DFT-r2SCAN predicts that KBaGaF6 (space group P312) has an in-plane (ab) electron effective mass of 0.57 m_e and an electron effective mass along c of 0.56 m_e.